Compound  Space group  Case  Theory  Remark  Result
Cr3 Ru1 V4  #47  -  DFT-PBEsol  -  heat of formation -0.19 eV per atom
ScZn2  P63/mmc  In substituting for Zn (6-fold site), 1 in 24  SG4  -  density of states within about 0.4 eV of the Fermi energy 0.839 states/eV per atom
Ag4 Au1 In1  #65  (100) facet, 4.1 Å film  BEEF-vdW  doubtful: it includes the strain energy of another functional's geometry  surface energy per unit area 0.75 J/m2
Cu2 Ga4 Ni1 Sr1  #166  -  r²SCAN+rVV10  -  density of states within about 0.4 eV of the Fermi energy 0.338 states/eV per atom
NaH3O2  Pbca  neutral H vacancy (site 3 of 3), 48-atom cell, from the pure elements  rVV10  -  energy of formation 2.80 eV
TiMn2Pt3  Cmmm  -  DFT (LDA)  not the ground state  density of states within about 0.4 eV of the Fermi energy 0.814 states/eV per atom; spin polarization ratio near the Fermi energy -20.12 %; maximum local spin moment 3.615 Bohr magnetons
As1 Cr1 S4  #12  -  PBEsol+U+SOC  -  maximum local spin moment 3.196 Bohr magnetons; maximum absolute m_orb over all atomic sites 0.022 Bohr magnetons
Cr3 Mn4  #139  -  MEAM (force field)  without LO-TO splitting  ω_max(Γ) 241 cm⁻¹
Rb4IrO4  I4/m  (100) surface, 12.2 Å film  DFT (LDA)  not the ground state  E_vac − E_VBM 1.08 eV
Cd1 O3 Sn1 Zn1  #11  neutral Zn antisite on the Cd site (ZnCd), 24-atom cell, from the pure elements  rVV10  -  energy of formation 0.03 eV
Mo1 S7 Se3 W4  #8  -  DFT-HSE06  -  computed widest band gap in the vicinity of the Fermi level 1.600 eV; computed energy gap between occupied and unoccupied states 1.600 eV
Sn1 Ti2 V1  #123  -  DFT-PBEsol  -  heat of formation -0.27 eV per atom